Relaxed structures from a DFT study of interstitial As in InAlP2 (P-4m2)

They can include metastable forms and reference structures, such as a clean host or a free molecule. Learned potentials proposed many of the starting structures, and made any amorphous part.

A periodic cell (Al12AsIn12P24, charge +1), relaxed in DD-RSH-CAM with forces of up to 0.14 eV/Å left:
49
Lattice="-4.0164 -8.0328 -5.6938 4.0164 -8.0328 5.6938 -8.0328 4.0164 5.6938" pbc="T T T"
P -4.033 -5.986 -3.814
Al -1.954 -10.087 -2.674
Al -6.135 -6.015 -2.711
Al -1.937 -5.939 -2.677
P -1.991 -12.162 -1.523
P -6.058 -8.021 -1.471
P -1.981 -8.007 -1.499
P -6.112 -3.986 -1.484
P -2.026 -3.899 -1.474
In -3.99 -7.968 -0.001
In 0.006 -8.029 0.04
In -4.076 -4.017 0.028
In -0.006 -3.818 0.014
In -8.152 -4.008 0.083
As -11.179 -3.973 1.157
P -0.07 -10.151 1.447
P -3.948 -10.009 1.457
P -0.081 -5.916 1.456
P -8.076 -6.035 1.602
P -4.053 -6.011 1.586
P -8.068 -1.97 1.576
P -4.055 -2.024 1.595
P -0.021 -1.974 1.853
Al -5.96 -9.981 2.665
Al -2.013 -10.071 2.838
Al -2.03 -6.019 2.838
Al -6.059 -6.034 2.872
Al -6.072 -2.001 2.875
Al -2.123 -1.995 2.972
P -5.7 -12.08 3.707
P 1.711 -8.066 3.796
P -6.03 -8.093 4.112
P -1.973 -8.051 4.103
P -6.054 -4.018 4.146
P -6.05 0.036 4.143
P -2.025 -4.043 4.162
In -3.997 -8.073 5.628
In -8.019 -8.216 5.686
In 0.018 -8.114 5.689
In -4.042 -4.04 5.676
In -0.002 -4.032 5.684
In -4.066 0.025 5.723
P -4.026 -6.071 7.186
P 0.076 -6.089 7.154
P -4.042 -2.021 7.211
Al -6.099 -6.126 8.374
Al -1.946 -6.139 8.356
Al -6.116 -1.952 8.39
In -4.01 -4.038 10.173

A periodic cell (Al12AsIn12P24, net moment 1 μB), relaxed in DD-RSH-CAM with forces of up to 0.12 eV/Å left:
49
Lattice="-4.0164 -8.0328 -5.6938 4.0164 -8.0328 5.6938 -8.0328 4.0164 5.6938" pbc="T T T"
Al -5.998 -6.025 -2.853
P -1.97 -11.898 -1.576
P -5.966 -8.026 -1.571
P -1.996 -4.159 -1.583
P -5.983 -4.024 -1.563
P -1.962 -8.028 -1.507
In -7.989 -7.989 -0.063
In -3.965 -12.074 -0.002
In -3.985 -8.039 0.018
In -8 -4.006 -0.038
In -3.977 -4.008 -0.006
In -11.909 -4.032 0.171
P 0.006 -10.082 1.502
P -7.985 -6.004 1.519
P -0.007 -5.974 1.473
P -8.001 -2.014 1.527
P 0.067 -14.02 1.621
P -3.987 -10.059 1.555
P -3.969 -6.018 1.555
P 0.086 -2.05 1.646
P -4.026 -2.074 1.651
Al -1.966 -10.068 2.835
Al -6.006 -10.023 2.832
Al -5.987 -6.027 2.823
Al -1.957 -6.014 2.847
Al -9.951 -5.939 2.87
Al -9.975 -2.085 2.863
Al -6.039 -2.03 2.885
Al -1.962 -2.012 2.865
P -5.995 -8.029 4.121
P -1.93 -8.05 4.104
P -6.01 -4.041 4.141
P -1.963 -4.023 4.149
P -6.023 0.009 4.138
P -6.049 -12.012 4.152
As 1.972 -6.897 4.623
P 2.052 -9.169 4.651
In -3.958 -8.061 5.632
In -8.01 -8.078 5.659
In -7.981 -4.023 5.709
In -3.993 -4.024 5.663
In -8.048 0.071 5.655
In -0.144 -8.057 5.894
P -3.974 -6.055 7.18
P -3.953 -1.974 7.156
P -0.045 -5.978 7.344
Al -5.998 -1.679 8.288
Al -5.999 -6.286 8.37
Al -2.046 -5.996 8.59

A periodic cell (Al12AsIn12P24, charge -1), relaxed in DD-RSH-CAM:
49
Lattice="-4.0164 -8.0328 -5.6938 4.0164 -8.0328 5.6938 -8.0328 4.0164 5.6938" pbc="T T T"
Al -6.285 -6.03 -2.703
P -2.057 -11.989 -1.659
P -6.037 -8.039 -1.456
P -6.088 -4.006 -1.464
P -1.945 -8.046 -1.441
P -1.957 -3.967 -1.429
In -3.949 -12.098 0.038
In -4.025 -3.998 0.026
In 0.057 -8.078 0.089
In -8.045 -8.024 0.081
In -3.996 -8.025 0.053
In 0.04 -3.962 0.114
In -8.142 -3.942 0.054
P -1.144 -14.055 1.042
P -4.035 -10.066 1.557
P -0.074 -10.117 1.579
P -8.018 -5.973 1.564
P -3.974 -5.996 1.561
P -0.009 -6.028 1.581
P -7.795 -1.988 1.644
P -3.905 -1.988 1.574
P 0.021 -1.919 1.604
Al 1.935 -10.122 2.809
Al -5.984 -5.979 2.815
Al -10.02 -5.946 2.839
Al -6.044 -10.063 2.85
Al -2.061 -10.068 2.884
Al -1.998 -6.038 2.898
Al 1.991 -6.035 2.861
Al -5.85 -1.993 2.913
Al -1.959 -1.992 2.91
Al -9.697 -1.983 3.108
P 1.933 -8.11 4.023
P -6.018 -7.989 4.026
P -6.062 -12.11 4.077
P -2.028 -8.057 4.171
P -5.993 -4.016 4.176
P -1.965 -4.022 4.178
P -6.021 0.008 4.204
In 3.928 -8.093 5.603
In -8.065 -7.952 5.574
In -4.089 -8.096 5.695
In 0.027 -8.024 5.696
In -3.984 -4.041 5.717
As -6.806 -10.004 6.77
P -4.12 -6.075 7.219
P -0.193 -6.062 7.272
P -4.038 -2.033 7.268
Al -2.147 -6.075 8.521

A periodic cell (Al12AsIn12P24, charge -3), relaxed in DD-RSH-CAM with forces of up to 0.11 eV/Å left:
49
Lattice="-4.0164 -8.0328 -5.6938 4.0164 -8.0328 5.6938 -8.0328 4.0164 5.6938" pbc="T T T"
Al -2.248 -10.195 -2.753
Al -6 -5.983 -2.849
P -1.949 -4.121 -1.731
P -5.958 -3.951 -1.67
P -2.05 -8.17 -1.546
P -6.061 -7.962 -1.495
P -2.177 -12.162 -1.428
In -3.856 -3.962 -0.146
In -4.016 -7.962 0.021
In -0.023 -8.009 -0.027
In -0.109 -3.913 -0.047
In -8.062 -7.939 0.086
As -9.3 -4.966 0.55
In -6.935 -3.917 0.725
P -0.012 -14.1 1.466
P -0.012 -10.034 1.494
P -0.021 -5.963 1.502
P -3.915 -5.933 1.523
P -4.062 -9.971 1.576
P -4.102 -2.018 1.567
P -0.212 -1.956 1.579
P -7.995 -1.727 1.714
P -8.137 -6.519 2.147
Al -9.927 -2.977 2.098
Al -5.997 -5.684 2.694
Al -2.003 -9.998 2.802
Al 1.943 -6.016 2.838
Al 1.972 -10.101 2.864
Al -6.091 -9.898 2.867
Al -1.973 -5.994 2.851
Al -2.144 -1.971 2.903
Al -6.034 -1.849 2.969
P -6.123 -11.878 4.091
P -2.031 -8.001 4.142
P 1.827 -8.049 4.07
P -6.014 -7.853 4.071
P -2.07 -3.995 4.191
P -5.994 -3.863 4.23
P -6.015 0.158 4.24
In -8.032 -8.031 5.61
In 3.853 -8.033 5.551
In -4.08 -8.006 5.653
In -0.069 -8.011 5.756
In -4.037 -3.987 5.811
In -0.119 -4.023 5.822
P -4.043 -6.018 7.259
P -0.058 -6.024 7.346
P -4.066 -1.951 7.266
Al -2.08 -5.881 8.629

A periodic cell (Al12AsIn12P24, charge -2, net moment 1 μB), relaxed in DD-RSH-CAM:
49
Lattice="-4.0164 -8.0328 -5.6938 4.0164 -8.0328 5.6938 -8.0328 4.0164 5.6938" pbc="T T T"
Al -2.086 -10.071 -2.925
Al -6.046 -5.994 -2.816
P -1.972 -4.133 -1.732
P -2.102 -12.068 -1.575
P -2.032 -8.131 -1.582
P -5.96 -3.981 -1.6
P -6.043 -7.997 -1.514
In -0.058 -12.041 -0.061
In -3.857 -3.958 -0.108
In -0.096 -3.939 -0.082
In -4.007 -7.983 0.002
In -7.992 -7.861 0.111
As -9.467 -4.649 0.275
In -7.042 -3.917 0.731
P -0.101 -14.071 1.475
P -0.052 -10.035 1.501
P -3.961 -5.957 1.537
P -0.036 -5.974 1.486
P -4.051 -10.001 1.563
P -4.062 -2.007 1.573
P -0.169 -1.992 1.563
P -7.937 -1.752 1.871
P -7.88 -6.21 1.984
Al -9.998 -2.847 2.107
Al -2.025 -10.025 2.84
Al -1.992 -6.003 2.847
Al 1.94 -6.009 2.813
Al 1.935 -10.11 2.862
Al -6.067 -9.938 2.862
Al -2.097 -1.999 2.896
Al -5.841 -5.982 3.01
Al -5.935 -1.9 3.033
P -6.439 -11.949 4.002
P 1.736 -8.04 4.038
P -2.064 -8.014 4.144
P -5.97 -8.036 4.243
P -2.053 -4.01 4.185
P -5.949 -3.948 4.241
P -5.959 0.135 4.273
In 3.646 -8.039 5.638
In -8.049 -3.999 5.652
In -0.037 -4.002 5.727
In -4.006 -8.071 5.765
In -0.117 -7.998 5.764
In -3.988 -3.975 5.83
P -4.072 -6.032 7.264
P -0.061 -5.98 7.315
P -4.045 -1.91 7.266
Al -2.1 -5.967 8.585

A periodic cell (Al12AsIn12P24, charge +1), relaxed in HSE06:
49
Lattice="-4.0164 -8.0328 -5.6938 4.0164 -8.0328 5.6938 -8.0328 4.0164 5.6938" pbc="T T T"
Al -2.03 -10.068 -2.86
Al -2.033 -6.05 -2.864
Al -5.943 -5.936 -2.649
P -1.981 -12.11 -1.602
P -2.044 -8.057 -1.578
P -2.03 -4.036 -1.581
P -5.993 -8.036 -1.522
P -6.048 -3.919 -1.448
In -4.001 -8.059 0.038
In -0.046 -8.068 -0.024
In -8.015 -8.006 -0.013
In -8.093 -4.013 0.047
In -4.009 -3.953 -0.032
In -0.041 -4.013 -0.019
In -0.159 0.023 0.07
In -4.013 0.019 1.178
P -4.021 -10.118 1.5
P -0.003 -10.102 1.461
P -4.071 -5.978 1.472
P -0.021 -6.034 1.456
P -0.059 -14.021 1.573
P -8.047 -6.037 1.56
P -8.023 -2 1.577
P -0.047 -2.03 1.554
P -4.008 -2.276 1.867
Al -2.001 -10.144 2.722
Al -2.059 -5.989 2.704
Al -6.001 -10.053 2.837
Al -6.024 -6.036 2.837
Al -6.107 -2.078 2.993
Al -1.927 -2.088 3.008
P -2.021 -8.068 3.873
P 2.054 -8.084 3.869
P -5.925 -8.052 4.131
P -6.04 -4.088 4.204
P -1.98 -4.12 4.194
P -6.042 0.002 4.185
P -6.152 -11.972 4.266
As 0.024 -7.189 4.512
In -7.988 -8.079 5.61
In -3.893 -8.057 5.685
In 0.052 -4.151 5.678
In -4.002 -4.033 5.7
P -3.963 -6.052 7.228
P -3.941 -1.99 7.175
P -0.011 -5.722 7.701
Al -6.028 -6.144 8.404
Al -5.978 -1.989 8.372
Al -2.117 -5.95 8.732

A periodic cell (Al12AsIn12P24, charge +1), relaxed in DD-RSH-CAM:
49
Lattice="-4.0164 -8.0328 -5.6938 4.0164 -8.0328 5.6938 -8.0328 4.0164 5.6938" pbc="T T T"
Al -2.03 -10.068 -2.861
Al -2.034 -6.051 -2.865
Al -5.943 -5.933 -2.648
P -1.978 -12.11 -1.609
P -2.046 -8.057 -1.584
P -2.028 -4.037 -1.589
P -5.993 -8.035 -1.53
P -6.05 -3.915 -1.451
In -4.002 -8.06 0.039
In -0.048 -8.068 -0.024
In -8.014 -8.006 -0.014
In -8.096 -4.013 0.047
In -4.007 -3.951 -0.034
In -0.04 -4.014 -0.02
In -0.166 0.025 0.072
In -4.015 0.019 1.19
P -4.021 -10.123 1.501
P -0.004 -10.103 1.465
P -4.072 -5.977 1.475
P -0.02 -6.034 1.463
P -0.061 -14.017 1.578
P -8.047 -6.037 1.566
P -8.024 -2.001 1.582
P -0.048 -2.03 1.558
P -4.009 -2.283 1.875
Al -2.001 -10.143 2.721
Al -2.059 -5.989 2.703
Al -5.998 -10.053 2.836
Al -6.023 -6.036 2.837
Al -6.108 -2.081 2.994
Al -1.927 -2.089 3.007
P -2.015 -8.066 3.869
P 2.05 -8.084 3.864
P -5.919 -8.052 4.125
P -6.041 -4.09 4.201
P -1.98 -4.121 4.189
P -6.041 0.001 4.177
P -6.158 -11.969 4.263
As 0.025 -7.189 4.515
In -7.984 -8.079 5.607
In -3.887 -8.057 5.686
In 0.055 -4.16 5.674
In -4.002 -4.032 5.7
P -3.964 -6.05 7.234
P -3.939 -1.989 7.18
P -0.013 -5.714 7.712
Al -6.029 -6.144 8.403
Al -5.977 -1.99 8.372
Al -2.119 -5.948 8.735

A periodic cell (Al12AsIn12P24, atomic moments summing to 0.5 μB), relaxed in r2SCAN:
49
Lattice="-4.0164 -8.0328 -5.6938 4.0164 -8.0328 5.6938 -8.0328 4.0164 5.6938" pbc="T T T"
Al -6.319 -6.061 -2.698
P -2.094 -12.021 -1.672
P -6.034 -8.071 -1.481
P -1.951 -8.079 -1.467
P -6.058 -4.032 -1.504
P -1.956 -3.999 -1.462
In -4 -8.042 0.028
In -8.072 -3.998 0.04
In -4.01 -4.033 0.01
In -8.037 -8.054 0.063
In 0.041 -4.003 0.086
P -1.099 -14.088 1.056
P -0.058 -10.15 1.539
P -4.035 -10.082 1.539
P -3.989 -6.027 1.547
P -0.007 -6.052 1.564
P -8.014 -6.017 1.56
P -7.805 -2.02 1.614
P -3.924 -2.022 1.559
P 0.018 -1.943 1.563
Al -6.034 -10.08 2.839
Al -2.05 -10.092 2.847
Al 1.942 -10.146 2.791
Al 1.991 -6.062 2.836
Al -10.027 -5.974 2.812
Al -5.985 -6.003 2.817
Al -2.003 -6.059 2.862
Al -5.865 -2.025 2.906
Al -1.967 -2.014 2.875
Al -9.668 -2.019 3.107
P 1.914 -8.129 4.016
P -5.986 -8.018 4.044
P -6.014 -12.124 4.08
P -2.017 -8.08 4.134
P -1.993 -4.044 4.139
P -5.992 -4.042 4.17
P -6.015 -0.021 4.189
In -8.077 -7.932 5.469
In -4.033 -8.1 5.688
In 0.006 -8.06 5.69
In -3.99 -4.058 5.707
In 0.011 -4.068 5.704
In -7.977 -4.074 5.759
As -6.873 -10.037 6.783
P -4.102 -6.086 7.219
P -0.193 -6.074 7.245
P -4.03 -2.055 7.266
Al -2.13 -6.1 8.523
In -4.092 -4.158 11.194
